Relaxed structures from a DFT study of interstitial F near the interface of amorphous SiO2 on amorphous InGaZnO4

They can include metastable forms and reference structures, such as a clean host or a free molecule. Learned potentials proposed many of the starting structures, and made any amorphous part.

A periodic cell (FGa20In20O150Si35Zn20, charge +1), relaxed in r2SCAN:
246
Lattice="11 0 0 0 11 0 0 0 26.3236" pbc="T T T"
O 6.885 4.514 -0.002
Si 9.302 10.058 0.147
O 7.628 10.019 0.185
O 4.644 10.242 0.222
O 6.701 1.872 0.405
O 1.604 7.368 0.542
O 4.636 3.746 0.596
Zn 0.513 5.653 0.562
Ga 6.222 0.153 0.74
O 9.814 0.503 0.678
O 2.307 2.236 0.672
Zn 8.821 2.23 0.697
O 1.872 10.303 0.696
F 10.88 2.876 0.919
In 5.45 5.772 0.975
O 9.594 5.887 1.044
O 9.993 8.944 1.117
O 6.725 7.439 1.161
In 0.814 0.934 1.546
Zn 2.951 3.648 1.929
In 8.7 7.471 1.938
Ga 0.966 8.674 1.857
O 1.157 4.728 2.225
O 8.886 3.251 2.36
O 6.096 10.829 2.521
O 4.337 5.509 2.7
Zn 4.583 9.487 2.664
Ga 10.666 3.618 2.757
O 2.706 8.553 2.811
O 10.972 7.467 3.071
O 0.62 10.261 3.081
O 6.022 2.905 3.2
O 0.47 2.033 3.331
O 3.567 0.002 3.359
O 3.36 2.842 3.632
Zn 7.815 2.488 3.665
Zn 3.668 7.076 3.692
O 8.197 8.56 3.67
Ga 5.481 4.551 3.81
Zn 0.863 5.886 3.838
O 6.999 5.654 3.946
Zn 7.401 10.281 3.876
In 5.018 1.282 4.004
Ga 2.21 10.035 4.062
O 5.161 8.297 4.244
O 8.554 0.811 4.318
O 10.391 4.545 4.471
In 10.662 0.664 4.69
In 10.009 8.218 4.773
O 2.436 6.217 4.93
Zn 6.842 7.427 4.862
Ga 2.575 2.275 5.157
In 8.435 4.964 5.333
O 6.189 10.937 5.294
O 1.754 0.636 5.401
O 4.814 4.679 5.52
O 7.32 3.158 5.626
O 2.601 9.106 5.63
O 8.618 6.989 5.848
O 10.571 9.887 5.784
Zn 5.009 9.359 5.923
O 4.278 1.929 5.984
O 0.207 7.056 6.116
O 10.123 1.905 6.346
O 1.887 3.601 6.324
Zn 10.892 3.709 6.277
Ga 3.166 5.033 6.269
In 7.922 1.232 6.419
Ga 1.933 7.574 6.426
Ga 5.625 3.515 6.754
O 6.22 7.962 6.9
In 2.019 10.522 7.223
O 9.457 4.789 7.276
O 3.062 6.467 7.411
Ga 10.013 6.643 7.494
O 4.275 10.154 7.545
Zn 10.042 9.836 7.648
O 8.166 10.515 7.55
Ga 4.534 0.976 7.677
O 6.164 1.842 7.66
O 6.588 4.91 7.699
O 4.022 3.956 7.934
Ga 7.516 8.818 7.888
O 1.595 8.67 8.176
O 2.774 1.267 8.27
Zn 10.401 1.705 8.341
Zn 5.588 6.595 8.268
O 9.223 8.132 8.302
Ga 2.427 3.065 8.449
O 0.33 0.026 8.457
O 8.531 2.227 8.487
Ga 7.985 4.038 8.591
O 0.593 3.255 8.796
O 0.37 6.167 8.767
Ga 6.856 1.445 9.442
In 2.284 6.982 9.36
O 4.371 7.62 9.466
O 6.849 9.042 9.609
O 5.078 0.679 9.706
Ga 10.782 4.691 9.656
In 4.777 9.591 9.746
Zn 4.896 4.152 9.838
O 8.945 4.919 9.927
Zn 0.946 9.639 9.934
O 6.668 3.273 9.955
O 3.19 3.063 10.258
O 6.22 6.013 10.446
O 3.419 5.605 10.578
O 2.847 10.112 10.716
O 10.329 10.317 10.792
O 7.719 0.672 10.902
In 3.146 1.126 10.905
In 8.404 9.527 10.881
O 1.37 8.023 11.071
Ga 7.896 5.849 11.2
O 0.526 4.98 11.327
Ga 4.746 6.728 11.311
O 9.795 2.532 11.393
Zn 2.365 4.272 11.513
O 8.928 7.316 11.639
Ga 10.584 0.893 11.763
In 7.776 2.703 11.808
O 1.28 1.589 11.916
O 4.75 8.497 12.028
In 0.155 6.902 12.345
O 5.746 2.505 12.363
Zn 10.601 3.836 12.62
O 7.624 4.668 12.599
In 2.687 8.95 12.712
O 7.566 9.452 12.808
O 3.615 1.09 13
O 4.546 5.706 13.064
O 9.906 0.044 13.324
O 2.42 4.166 13.445
O 2.179 6.873 13.379
Si 5.104 1.511 13.51
Ga 5.738 9.179 13.527
O 5.934 0.116 13.649
Zn 7.907 0.214 13.583
O 10.242 5.5 13.639
Zn 8.502 7.875 13.56
O 10.392 8.396 13.65
O 1.347 10.187 13.731
In 1.898 1.998 13.942
In 5.949 4.24 13.873
Si 3.093 5.615 13.889
O 8.208 2.082 13.976
O 10.846 2.653 14.124
Si 10.809 9.895 14.104
O 6.631 7.73 14.374
O 4.066 9.215 14.5
O 5.078 2.538 14.739
Si 9.449 2.527 14.958
Si 9.75 5.44 15.182
O 8.641 6.641 15.384
O 9.065 4.012 15.493
O 6.348 5.285 15.53
O 3.41 5.632 15.474
Si 6.987 6.72 15.617
O 10.314 10.033 15.649
O 2.175 2.023 15.908
O 0.013 5.657 16.143
Si 4.039 9.681 16.079
O 9.685 1.533 16.2
O 5.369 10.576 16.277
O 2.726 10.516 16.486
O 7.877 10.73 16.522
Si 9.477 10.99 16.649
O 4.403 3.726 17.04
Si 3.583 5.098 17.004
O 6.628 7.407 17.026
Si 2.476 1.014 17.104
O 4.19 8.441 17.087
Si 6.488 0.166 17.267
O 6.303 1.771 17.381
O 2.086 4.919 17.614
Si 0.566 5.467 17.643
Si 4.961 2.521 17.935
Si 5.238 7.49 17.87
O 3.782 1.413 17.994
O 4.447 6.092 17.955
O 1.241 0.999 18.139
O 9.961 10.727 18.156
O 0.538 6.947 18.304
O 10.597 4.477 18.486
O 6.403 10.539 18.759
Si 10.942 0.692 19.02
O 10.061 2.017 19.311
O 5.717 8.063 19.315
O 5.353 3.089 19.406
O 2.576 8.013 19.645
Si 10.358 3.526 19.775
Si 1.107 7.332 19.754
Si 5.814 9.583 19.917
O 4.279 9.912 20.331
O 3.148 4.088 20.409
O 0.386 10.998 20.397
O 0.127 8.379 20.501
O 1.244 5.986 20.628
O 0.695 3.447 20.675
Si 4.72 3.858 20.662
O 9.143 4.085 20.712
O 5.346 5.342 20.886
Si 3.31 8.75 20.896
Si 1.775 4.545 21.102
Si 0.61 9.702 21.318
O 6.648 9.729 21.287
O 4.077 7.609 21.771
O 2.157 9.485 21.758
O 4.936 2.994 22.013
Si 5.059 6.368 22.104
Si 8.833 3.929 22.293
O 7.513 3.037 22.532
O 6.505 6.951 22.502
O 1.953 4.644 22.698
O 10.791 9.882 22.676
Si 6.702 10.353 22.802
O 6.031 0.823 22.871
O 8.927 8.051 22.914
Si 6.084 2.422 22.994
O 10.152 3.34 23.017
O 8.586 5.389 23.032
O 8.286 10.61 23.074
O 4.41 5.496 23.339
Si 7.905 6.859 23.263
Si 9.424 9.528 23.406
Si 2.974 4.947 23.896
O 6.065 9.389 23.918
O 5.754 2.873 24.522
Si 10.558 3.325 24.596
O 3.026 3.551 24.743
O 0.76 2.249 24.796
O 2.415 6.189 24.791
O 7.652 6.892 24.877
O 2.961 0.747 25.027
O 9.73 9.601 24.988
O 2.868 8.955 25.085
O 10.886 4.837 25.159
O 9.089 3.052 25.297
Si 2.294 2.228 25.365
In 8.734 5.186 25.643
Si 2.804 7.453 25.731
In 6.23 8.393 25.663
Si 3.081 10.364 25.903
Si 5.929 3.193 26.097
O 4.372 7.213 26.191

A periodic cell (FGa20In20O150Si35Zn20, charge -1), relaxed in r2SCAN:
246
Lattice="11 0 0 0 11 0 0 0 26.3236" pbc="T T T"
O 4.606 10.075 0.142
Si 8.862 10.122 0.144
O 5.659 1.759 0.327
O 4.403 4.111 0.328
O 6.842 4.278 0.379
O 1.502 7.377 0.543
Ga 6.36 0.156 0.661
O 8.348 0.574 0.699
O 2.333 2.416 0.684
Zn 0.308 5.786 0.742
Zn 9.396 2.128 0.776
O 2.007 10.204 0.835
In 5.404 5.822 0.996
O 9.402 6.08 1.091
F 10.99 1.113 1.186
O 9.581 9.191 1.228
O 6.388 7.587 1.274
Zn 3.069 3.873 1.91
In 8.388 7.633 1.897
Ga 1.211 8.704 1.95
In 1.887 0.953 2.137
O 1.146 4.717 2.233
O 9.291 3.251 2.319
O 6.148 10.724 2.439
Zn 4.735 9.32 2.541
O 4.391 5.376 2.766
O 2.889 8.419 2.857
O 0.135 7.51 3.042
Ga 10.899 3.589 3.067
O 6.156 2.846 3.155
O 0.838 10.215 3.204
O 3.568 10.927 3.221
Zn 7.982 2.442 3.436
O 3.325 2.565 3.374
O 0.79 2.106 3.697
Ga 5.668 4.487 3.816
Zn 3.837 6.984 3.83
O 8.203 8.531 3.764
Zn 7.487 10.311 3.819
In 5.087 1.208 3.898
Zn 0.936 5.956 3.92
O 7.116 5.636 3.953
O 8.685 0.814 4.23
Ga 2.397 9.871 4.191
O 5.257 8.253 4.271
O 10.508 4.58 4.617
In 10.748 0.564 4.723
In 10.066 8.161 4.727
Zn 6.916 7.395 4.945
Ga 2.536 2.204 5.024
O 2.538 6.125 4.969
O 6.255 10.951 5.252
O 1.889 0.48 5.426
In 8.509 4.925 5.389
O 4.88 4.592 5.483
O 7.374 3.159 5.627
O 2.778 8.968 5.717
O 4.277 1.878 5.826
O 10.632 9.793 5.791
O 8.727 6.942 5.889
Zn 5.136 9.337 5.936
O 0.294 7.011 6.091
In 7.961 1.211 6.34
O 10.167 1.838 6.345
O 1.956 3.514 6.283
Ga 3.249 4.932 6.301
Zn 10.956 3.631 6.419
Ga 2.006 7.49 6.508
Ga 5.742 3.52 6.754
O 6.292 7.922 6.945
O 9.506 4.756 7.336
In 2.082 10.45 7.272
Ga 4.541 0.983 7.498
O 3.092 6.34 7.474
Ga 10.063 6.635 7.469
O 8.23 10.496 7.488
O 6.168 1.817 7.622
O 4.359 10.152 7.552
O 6.654 4.92 7.707
Zn 10.101 9.806 7.65
O 4.08 3.861 7.9
Ga 7.588 8.816 7.888
O 2.836 1.227 8.226
O 1.658 8.596 8.18
O 9.28 8.113 8.319
Zn 10.388 1.623 8.36
Ga 2.446 3 8.405
Zn 5.713 6.609 8.38
O 8.523 2.195 8.483
O 0.389 10.979 8.467
Ga 8.026 4.012 8.611
O 0.602 3.238 8.717
O 0.408 6.153 8.768
Ga 6.845 1.439 9.433
In 2.329 6.942 9.404
O 4.395 7.633 9.499
Ga 10.817 4.668 9.637
O 6.885 9.066 9.589
In 4.806 9.619 9.712
O 5.095 0.689 9.769
Zn 4.873 4.087 9.822
O 6.659 3.283 9.934
O 8.985 4.873 9.963
Zn 0.979 9.637 9.971
O 3.149 3.036 10.227
O 6.312 6.102 10.439
O 3.523 5.551 10.585
O 2.872 10.107 10.738
O 10.351 10.31 10.827
O 7.732 0.686 10.893
In 3.205 1.118 10.937
In 8.413 9.587 10.87
O 1.412 7.993 11.084
Ga 7.957 5.843 11.218
O 0.573 4.963 11.31
Ga 4.806 6.731 11.32
O 9.81 2.521 11.401
Zn 2.401 4.254 11.523
O 8.998 7.295 11.654
Ga 10.605 0.889 11.777
In 7.774 2.695 11.786
O 1.307 1.579 11.941
O 4.77 8.483 12.057
In 0.159 6.895 12.331
O 5.744 2.518 12.36
Zn 10.626 3.821 12.602
O 7.628 4.66 12.6
In 2.703 8.938 12.71
O 7.576 9.439 12.78
O 3.627 1.112 13.041
O 4.58 5.715 13.089
O 9.94 0.054 13.357
O 2.193 6.863 13.382
Zn 7.921 0.222 13.522
Si 5.13 1.534 13.53
O 2.463 4.161 13.46
Zn 8.521 7.892 13.545
Ga 5.762 9.198 13.521
O 5.949 0.125 13.629
O 10.252 5.485 13.63
O 10.418 8.386 13.673
O 1.372 10.164 13.771
In 5.97 4.215 13.895
Si 3.12 5.621 13.891
In 1.912 1.996 13.97
O 8.225 2.087 13.962
O 10.868 2.668 14.141
Si 10.826 9.888 14.118
O 6.658 7.786 14.431
O 4.068 9.229 14.501
O 5.112 2.522 14.784
Si 9.459 2.524 14.945
Si 9.752 5.428 15.165
O 8.656 6.631 15.397
O 9.067 4.006 15.497
O 6.343 5.311 15.536
O 3.399 5.668 15.487
Si 7.005 6.735 15.633
O 10.3 10.018 15.665
O 2.083 2 15.96
O 0.023 5.639 16.125
Si 4.041 9.708 16.064
O 9.679 1.53 16.198
O 5.344 10.646 16.24
O 2.723 10.511 16.526
O 7.856 10.745 16.555
Si 9.461 10.99 16.644
O 4.367 3.759 17.046
Si 3.575 5.142 17.011
Si 2.451 1.005 17.144
O 6.665 7.394 17.071
O 4.238 8.475 17.08
Si 6.455 0.212 17.246
O 6.295 1.817 17.384
O 2.082 4.98 17.644
Si 0.542 5.465 17.631
Si 4.943 2.555 17.925
Si 5.26 7.513 17.877
O 3.77 1.44 18.005
O 4.445 6.128 17.967
O 1.259 0.945 18.24
O 9.946 10.717 18.153
O 0.434 6.939 18.305
O 10.598 4.439 18.462
O 6.29 10.583 18.73
Si 10.908 0.662 19.052
O 10.031 2.001 19.32
O 5.687 8.107 19.332
O 5.342 3.135 19.393
O 2.461 8.023 19.64
Si 10.356 3.51 19.764
Si 1.008 7.313 19.755
Si 5.71 9.643 19.899
O 4.158 9.918 20.309
O 3.142 4.116 20.415
O 0.013 8.325 20.532
O 0.251 10.953 20.454
O 0.703 3.401 20.648
O 1.179 5.954 20.6
Si 4.719 3.898 20.656
O 9.18 4.12 20.715
O 5.331 5.387 20.886
Si 3.203 8.754 20.891
Si 1.747 4.53 21.087
O 6.543 9.892 21.246
Si 0.475 9.648 21.365
O 3.996 7.614 21.739
O 2.038 9.452 21.774
O 4.958 3.037 21.999
Si 4.997 6.398 22.108
Si 8.82 3.982 22.29
O 7.551 3.006 22.457
O 6.43 6.992 22.545
O 1.88 4.634 22.68
O 10.636 9.787 22.714
Si 6.539 10.392 22.809
O 5.973 0.907 23.007
Si 6.104 2.509 23.012
O 8.496 5.418 23.008
O 10.13 3.443 23.073
O 8.126 10.559 23.124
O 4.316 5.519 23.317
Si 7.753 6.803 23.433
O 8.795 8.033 23.352
Si 9.303 9.572 23.569
O 5.758 9.371 23.749
Si 2.912 4.895 23.884
O 5.893 3.18 24.474
O 3.001 3.43 24.604
Si 10.52 3.413 24.649
O 2.275 6.104 24.777
O 0.693 2.329 24.889
O 7.306 6.635 24.994
O 2.708 8.899 25.031
O 2.822 0.691 25.114
O 9.7 9.97 25.088
O 10.757 4.887 25.321
Si 2.239 2.21 25.402
O 9.121 3.003 25.414
In 5.814 8.392 25.545
Si 2.646 7.395 25.685
In 8.561 5.059 25.868
Si 3.054 10.264 25.905
Si 5.685 3.244 26.093
O 4.197 7.141 26.143
O 7.293 9.691 26.152

A periodic cell (FGa20In20O150Si35Zn20, charge +1), relaxed in HSE06:
246
Lattice="11 0 0 0 11 0 0 0 26.3236" pbc="T T T"
Si 9.371 10.055 0.017
O 4.79 10.334 0.028
Zn 0.481 6.029 0.144
O 9.853 0.532 0.216
O 7.682 9.975 0.17
O 6.764 1.87 0.314
Zn 8.846 2.069 0.421
O 4.757 3.764 0.465
O 1.666 7.531 0.493
Ga 6.312 0.149 0.7
O 2.286 2.482 0.689
O 9.665 6.087 0.827
O 2.162 10.441 0.785
In 5.534 5.808 0.898
O 6.827 7.416 1.076
O 10.093 9.079 1.122
F 0.965 4.619 1.691
Zn 3.429 3.655 1.873
In 8.802 7.58 1.87
Ga 1.004 8.801 1.875
O 8.998 3.155 1.996
In 1.926 1.016 2.18
Ga 10.647 3.569 2.538
O 6.088 10.813 2.469
O 4.4 5.401 2.618
Zn 4.64 9.445 2.742
O 2.74 8.508 2.843
O 10.992 7.574 3.071
O 0.783 10.33 3.105
O 0.447 2.092 3.219
O 6.018 2.872 3.171
O 3.156 2.552 3.432
O 3.543 10.983 3.358
Zn 7.931 2.603 3.503
O 8.203 8.569 3.615
Zn 3.723 7.013 3.692
Ga 5.553 4.518 3.842
O 10.365 4.902 3.814
Zn 7.466 10.346 3.818
In 5.097 1.224 4.041
O 6.987 5.621 4.064
Zn 0.803 6.159 4.142
O 8.587 0.89 4.229
Ga 2.255 9.902 4.162
O 5.162 8.254 4.258
In 10.653 0.714 4.658
O 9.785 4.027 4.803
Zn 6.877 7.462 4.802
In 9.939 8.24 4.79
O 2.509 6.166 4.903
Ga 2.581 2.257 5.176
O 6.205 10.884 5.263
O 1.735 0.624 5.371
O 4.719 4.547 5.476
O 7.151 3.071 5.635
O 2.626 9.06 5.711
O 10.615 9.884 5.722
In 8.062 4.984 5.772
O 4.266 1.888 5.929
O 8.633 6.997 5.869
Zn 5.089 9.325 6.008
O 0.241 7.001 6.052
O 1.815 3.61 6.201
Ga 3.124 4.994 6.296
In 7.907 1.228 6.383
O 10.08 1.769 6.417
Zn 10.811 3.577 6.563
Ga 1.923 7.589 6.567
Ga 5.539 3.408 6.752
O 6.245 7.936 6.988
In 1.947 10.509 7.242
O 9.433 4.823 7.427
O 8.177 10.483 7.438
O 2.997 6.391 7.455
Ga 10.028 6.658 7.492
O 6.619 4.872 7.613
Zn 10.039 9.849 7.596
O 4.23 10.12 7.594
Ga 4.468 0.924 7.722
O 6.089 1.769 7.68
O 3.955 3.882 7.922
Ga 7.54 8.836 7.932
O 2.701 1.269 8.142
O 1.574 8.628 8.17
O 9.25 8.142 8.279
Zn 5.685 6.639 8.413
Zn 10.287 1.598 8.47
O 8.441 2.222 8.509
Ga 2.362 3.012 8.5
O 0.308 10.966 8.511
O 0.517 3.268 8.706
Ga 7.901 4.003 8.718
O 0.374 6.168 8.762
In 2.273 6.97 9.422
Ga 6.74 1.475 9.465
O 4.327 7.626 9.519
Ga 10.736 4.71 9.641
O 6.841 9.127 9.626
O 4.952 0.696 9.74
In 4.734 9.597 9.782
Zn 4.762 4.072 9.879
O 6.549 3.307 9.956
O 8.917 4.864 10.008
Zn 0.889 9.651 10.038
O 3.061 2.991 10.276
O 6.285 6.131 10.422
O 3.473 5.54 10.581
O 2.822 10.104 10.786
O 7.608 0.712 10.872
O 10.269 10.354 10.899
In 8.317 9.691 10.965
In 3.121 1.101 11.068
O 1.356 7.981 11.093
O 0.505 4.966 11.306
Ga 7.905 5.837 11.267
Ga 4.77 6.715 11.33
O 9.741 2.469 11.463
Zn 2.326 4.279 11.543
O 8.95 7.276 11.699
Ga 10.569 0.878 11.927
In 7.724 2.617 11.887
O 1.263 1.584 12.03
O 4.754 8.483 12.053
O 5.694 2.482 12.369
In 0.11 6.899 12.36
Zn 10.547 3.822 12.607
O 7.563 4.612 12.598
In 2.691 8.9 12.752
O 7.573 9.483 12.881
O 3.592 1.121 13.116
O 4.566 5.703 13.069
O 2.19 6.85 13.38
O 9.917 0.021 13.482
O 2.455 4.168 13.469
Ga 5.753 9.177 13.543
Si 5.109 1.525 13.568
O 10.223 5.478 13.642
Zn 8.508 7.887 13.573
O 5.92 0.122 13.686
O 10.404 8.363 13.726
O 1.363 10.111 13.763
Zn 7.895 0.171 13.906
In 5.941 4.219 13.924
Si 3.121 5.62 13.898
In 1.904 2.072 14.037
O 8.227 2.086 14.051
O 10.856 2.683 14.149
Si 10.842 9.849 14.185
O 6.641 7.726 14.405
O 4.086 9.191 14.516
O 5.117 2.532 14.8
Si 9.481 2.542 15.002
Si 9.77 5.447 15.194
O 8.66 6.631 15.412
O 3.449 5.64 15.477
O 9.118 4.02 15.566
O 6.369 5.285 15.552
Si 7.012 6.713 15.632
O 10.397 9.994 15.752
O 2.085 1.991 16.005
O 0.063 5.714 16.104
Si 4.071 9.665 16.082
O 9.755 1.531 16.226
O 5.405 10.553 16.28
O 7.916 10.774 16.424
O 2.767 10.499 16.496
Si 9.526 10.995 16.668
Si 3.615 5.113 17.006
O 6.676 7.399 17.048
O 4.39 3.722 17.057
O 4.234 8.43 17.091
Si 6.531 0.169 17.232
Si 2.479 0.968 17.152
O 6.319 1.763 17.377
O 2.114 4.974 17.609
Si 0.604 5.538 17.602
Si 4.97 2.507 17.917
Si 5.283 7.485 17.871
O 3.802 1.394 18.001
O 4.488 6.093 17.96
O 1.294 0.847 18.24
O 9.908 10.759 18.206
O 0.584 7.016 18.264
O 10.619 4.56 18.436
O 6.52 10.514 18.709
Si 10.931 0.692 19.056
O 10.131 2.08 19.247
O 5.754 8.07 19.314
O 5.371 3.075 19.386
O 2.621 8.144 19.567
Si 10.375 3.594 19.701
Si 1.186 7.405 19.695
Si 5.904 9.595 19.878
O 4.385 9.974 20.308
O 3.134 3.988 20.416
O 0.253 0.043 20.491
O 1.406 6.059 20.548
O 0.199 8.411 20.483
Si 4.715 3.831 20.63
O 9.123 4.12 20.604
O 0.667 3.565 20.657
O 5.265 5.344 20.827
Si 3.359 8.847 20.829
Si 1.805 4.598 21.066
O 6.763 9.754 21.227
Si 0.639 9.729 21.325
O 4.064 7.664 21.705
O 2.216 9.609 21.68
O 4.981 2.983 21.979
Si 5.032 6.411 22.011
Si 8.841 3.931 22.178
O 6.503 6.959 22.335
O 7.572 2.982 22.418
O 1.964 4.742 22.667
O 8.936 7.995 22.743
O 10.88 9.772 22.733
Si 6.799 10.341 22.747
O 6.115 0.804 22.841
Si 6.15 2.401 22.914
O 10.17 3.359 22.899
O 8.544 5.365 22.929
Si 7.881 6.846 23.114
O 8.382 10.566 23.062
O 4.413 5.587 23.295
Si 9.462 9.412 23.355
O 6.145 9.355 23.825
Si 2.982 5.057 23.861
O 5.864 2.903 24.432
Si 10.607 3.459 24.452
O 3.037 3.688 24.743
O 7.61 6.889 24.724
O 0.786 2.416 24.802
O 2.444 6.319 24.765
O 10.9 4.999 24.923
O 9.663 9.278 24.949
O 2.921 9.085 25.044
O 3.004 0.911 25.065
O 9.205 3.211 25.255
Si 2.302 2.369 25.382
In 8.74 5.278 25.531
In 6.323 8.43 25.596
Si 2.881 7.59 25.69
Si 3.205 10.485 25.86
Si 6.052 3.206 25.994
O 4.426 7.292 26.174
O 6.961 4.542 26.26

A periodic cell (FGa20In20O150Si35Zn20, charge +1), relaxed in HSE06:
246
Lattice="11 0 0 0 11 0 0 0 26.3236" pbc="T T T"
Si 9.348 10.007 0.042
O 4.761 10.295 0.036
O 9.827 0.485 0.247
O 7.653 9.926 0.176
O 6.725 1.829 0.294
Zn 0.361 6.012 0.27
Zn 8.815 2.021 0.403
O 4.714 3.701 0.48
O 1.595 7.495 0.508
Ga 6.29 0.113 0.708
O 2.211 2.537 0.737
O 2.134 10.456 0.819
In 5.439 5.777 0.865
O 9.523 6.076 0.858
O 6.677 7.427 1.083
O 10.039 9.023 1.163
In 8.637 7.581 1.847
Zn 3.449 3.584 1.943
Ga 0.964 8.726 1.928
O 8.818 3.114 1.974
F 0.677 4.666 1.974
In 1.842 1.016 2.195
O 6.075 10.79 2.479
O 4.361 5.367 2.624
Ga 10.414 3.504 2.686
Zn 4.627 9.412 2.735
O 2.733 8.467 2.85
O 0.263 1.98 3.145
O 0.007 7.458 3.1
O 0.759 10.253 3.138
O 5.88 2.829 3.162
O 3.515 10.96 3.341
O 3.011 2.527 3.482
Zn 7.774 2.477 3.45
O 8.181 8.545 3.621
Zn 3.732 6.99 3.709
Ga 5.548 4.51 3.837
Zn 7.436 10.304 3.849
O 6.971 5.623 4.026
In 5.052 1.159 4.077
O 8.543 0.86 4.248
O 9.729 4.446 4.175
Zn 0.842 6.097 4.176
Ga 2.257 9.872 4.165
O 5.162 8.236 4.261
In 10.632 0.682 4.674
O 0.048 4.445 4.794
Zn 6.867 7.444 4.848
In 9.949 8.216 4.762
O 2.557 6.19 4.986
Ga 2.594 2.238 5.257
O 6.18 10.841 5.281
O 1.721 0.618 5.402
O 4.752 4.525 5.482
O 7.194 3.07 5.565
In 8.128 4.96 5.677
O 2.669 9.072 5.728
O 10.547 9.88 5.711
O 8.644 6.98 5.846
O 4.289 1.859 5.953
Zn 5.062 9.3 6.022
O 0.264 7.085 6.077
In 7.938 1.235 6.384
O 10.093 1.851 6.362
O 1.976 3.562 6.422
Ga 3.209 5.017 6.352
Zn 10.911 3.606 6.623
Ga 1.966 7.586 6.578
Ga 5.604 3.425 6.767
O 6.26 7.933 6.99
O 9.464 4.813 7.327
In 2.003 10.514 7.271
O 3.058 6.415 7.501
Ga 10.05 6.654 7.471
O 8.191 10.502 7.469
O 6.685 4.874 7.573
Zn 10.057 9.827 7.598
O 4.257 10.121 7.624
Ga 4.52 0.925 7.75
O 6.147 1.774 7.66
Ga 7.551 8.844 7.934
O 4.082 3.899 7.966
O 2.751 1.268 8.194
O 1.607 8.638 8.19
O 9.255 8.129 8.268
Zn 10.326 1.61 8.439
Ga 2.415 3.039 8.443
Zn 5.694 6.647 8.422
O 8.486 2.23 8.492
O 0.324 10.974 8.477
O 0.54 3.266 8.727
Ga 7.946 4.013 8.683
O 0.4 6.154 8.742
In 2.289 6.983 9.443
Ga 6.804 1.477 9.455
O 4.348 7.647 9.542
O 6.865 9.122 9.635
O 5.012 0.711 9.736
Ga 10.776 4.711 9.659
In 4.765 9.613 9.81
O 6.61 3.312 9.945
Zn 4.81 4.081 9.898
O 8.948 4.915 9.952
Zn 0.912 9.666 10.03
O 3.081 3.023 10.255
O 6.287 6.12 10.411
O 3.484 5.56 10.596
O 2.841 10.13 10.785
O 7.656 0.719 10.878
O 10.293 10.376 10.877
In 3.121 1.132 11.033
In 8.348 9.684 10.967
O 1.367 8.005 11.101
Ga 7.924 5.854 11.237
O 0.523 4.991 11.322
Ga 4.78 6.734 11.333
O 9.758 2.512 11.452
Zn 2.346 4.285 11.541
O 8.955 7.3 11.689
Ga 10.575 0.907 11.899
In 7.74 2.645 11.872
O 1.269 1.611 12.017
O 4.767 8.504 12.06
O 5.71 2.51 12.354
In 0.127 6.92 12.371
Zn 10.564 3.846 12.621
O 7.583 4.641 12.58
In 2.7 8.927 12.755
O 7.579 9.496 12.878
O 3.601 1.149 13.087
O 4.576 5.724 13.076
O 2.199 6.872 13.384
O 9.922 0.048 13.454
Si 5.115 1.551 13.549
O 2.461 4.186 13.469
O 10.227 5.504 13.649
Zn 8.508 7.898 13.575
Ga 5.758 9.202 13.55
O 5.923 0.145 13.675
O 10.404 8.39 13.714
O 1.366 10.14 13.762
Zn 7.901 0.199 13.859
In 5.958 4.239 13.912
Si 3.126 5.637 13.899
In 1.912 2.079 14.027
O 8.232 2.109 14.037
O 10.862 2.699 14.155
Si 10.84 9.879 14.171
O 6.64 7.754 14.418
O 4.082 9.217 14.516
O 5.121 2.555 14.783
Si 9.48 2.559 14.998
Si 9.766 5.465 15.198
O 8.657 6.653 15.414
O 6.372 5.302 15.545
O 3.439 5.659 15.481
O 9.111 4.037 15.559
Si 7.009 6.733 15.637
O 10.381 10.021 15.733
O 2.085 1.995 15.996
O 0.052 5.725 16.118
Si 4.061 9.68 16.086
O 9.738 1.548 16.225
O 5.394 10.57 16.283
O 7.905 10.782 16.441
O 2.755 10.506 16.512
Si 9.514 0.011 16.663
O 4.382 3.734 17.047
Si 3.602 5.122 17.006
O 6.667 7.403 17.059
O 4.227 8.438 17.086
Si 6.519 0.181 17.238
Si 2.47 0.982 17.155
O 6.31 1.776 17.378
O 2.101 4.972 17.612
Si 0.592 5.539 17.614
Si 4.961 2.523 17.913
Si 5.269 7.493 17.873
O 3.793 1.411 18.003
O 4.471 6.102 17.963
O 1.282 0.882 18.244
O 9.91 10.765 18.196
O 0.577 7.016 18.279
O 10.6 4.564 18.448
O 6.494 10.529 18.718
Si 10.919 0.703 19.056
O 10.1 2.082 19.258
O 5.732 8.08 19.318
O 5.364 3.1 19.377
O 2.608 8.154 19.584
Si 10.349 3.596 19.71
Si 1.178 7.403 19.71
Si 5.887 9.602 19.886
O 4.372 9.982 20.333
O 3.111 3.962 20.415
O 0.238 0.04 20.485
O 0.185 8.4 20.502
Si 4.695 3.837 20.625
O 9.108 4.127 20.63
O 1.408 6.052 20.553
O 0.643 3.558 20.66
O 5.215 5.359 20.831
Si 3.339 8.86 20.849
Si 1.788 4.582 21.066
O 6.761 9.748 21.229
Si 0.614 9.73 21.332
O 4.039 7.678 21.729
O 2.191 9.62 21.694
O 4.982 2.988 21.968
Si 4.995 6.414 22.027
Si 8.829 3.934 22.204
O 6.475 6.946 22.344
O 7.57 2.971 22.446
O 1.936 4.714 22.668
O 10.841 9.778 22.732
O 6.096 0.798 22.826
O 8.909 7.983 22.767
Si 6.769 10.331 22.752
Si 6.135 2.394 22.91
O 10.169 3.391 22.927
O 8.51 5.359 22.974
Si 7.843 6.845 23.14
O 8.344 10.543 23.114
O 4.373 5.589 23.309
Si 9.44 9.398 23.381
O 6.079 9.35 23.812
Si 2.931 5.073 23.867
O 5.817 2.881 24.427
Si 10.581 3.454 24.49
O 2.36 6.356 24.711
O 7.555 6.895 24.746
O 0.76 2.408 24.83
O 2.987 3.726 24.785
O 10.862 4.98 25.015
O 9.669 9.25 24.97
O 2.995 0.944 25.133
O 2.845 9.1 25.076
O 9.161 3.183 25.253
Si 2.269 2.4 25.432
In 8.675 5.249 25.527
In 6.219 8.424 25.584
Si 2.791 7.585 25.681
Si 3.166 10.493 25.894
Si 6.006 3.168 25.99
O 6.887 4.527 26.241
O 4.335 7.262 26.15
